Simulation summary

Formula & Theory & Remark & Result \\
\hline
orthorhombic AlGaN$_2$(010) [wurtzite (10-10)] with an orthorhombic ScGe(001) overlayer & r2SCAN+rVV10 & this method failed a lab check: work of separation & interface separation energy 2.58 J/m^2 \\
trigonal MgO$_2$H$_2$(0001) with a hexagonal MoS$_2$(0001) overlayer & r2SCAN+rVV10 & - & interface separation energy 0.318 J/m^2; shortest interatomic distance across the interface 2.79 Å; interfacial dipole 0.405 eV \\
2D heterostructure WTeS/TeO$_2$ & HSE06 with r2SCAN's spin-orbit shift & - & calculated bandgap of TeO$_2$ 3.67 eV; calculated bandgap of WTeS 1.65 eV \\
β-In0.25Ga1.75O3/β-Al0.5In0.25Ga1.25O3 on β-Ga2O3(010) & a dielectric-dependent hybrid with spin–orbit coupling & this method failed a lab check: barrier for holes & valence band offset ΔE$_v$ (positive if lower in β-Al$_{0.5}$In$_{0.25}$Ga$_{1.25}$O$_3$) -0.123 eV \\
Fm-3m PaAs(100) on P63/mmc CuAlO2(10-10) & r2SCAN+rVV10 & this method failed a lab check: work of separation & interface separation energy 0.896 J/m^2 \\
orthorhombic MgGeN$_2$(010) with an orthorhombic Ca$_2$SiO$_4$(010) overlayer, coincidence cell 2 & r2SCAN+rVV10 with HSE06 band edges & - & valence band offset ΔE$_v$ (positive if lower in MgGeN$_2$) -0.0922 eV; conduction band offset ΔE$_c$ (positive if lower in MgGeN$_2$) 1.67 eV \\
cubic BeSe(111)A with a cubic HfO$_2$(111) overlayer, coincidence cell 2 & r2SCAN+rVV10 & - & interface separation energy 1.84 J/m^2; shortest interatomic distance across the interface 1.59 Å; interfacial dipole -0.476 eV \\
β-Ta$_2$N(10$\bar{1}$0) with a hexagonal PtSn(10$\bar{1}$0) overlayer & r2SCAN+rVV10 & - & interface separation energy 2.71 J/m^2; shortest interatomic distance across the interface 2.49 Å; interfacial contact potential 0.303 eV \\